{"formula": "Sc2Te3", "case": "sheet", "xc": "DFT-PBEsol", "calculated energy band gap [eV]": 0.60}
{"formula": "NbMoSe2Te2", "sg": "P-6m2", "case": "Ta substituting for Mo, 1 in 4", "xc": "DFT-r2SCAN", "remark": "doubtful", "electronic density of states near the Fermi level (within about 0.4 eV) [states/eV per atom]": 0.558}
{"formula": "Sn2Pb2SSe2Te", "sg": "Pmmm", "xc": "DFT-PBEsol", "maximum phonon frequency at Γ (simulation cell) [1/cm]": 190.0}
{"formula": "Ti3CN2", "sg": "Immm", "case": "(0 0 1) surface plane, slab thickness = 18.0 Å", "xc": "DFT-r2SCAN", "remark": "doubtful: it includes the strain energy of another functional's geometry", "γ_surf [J m⁻²]": 2.83}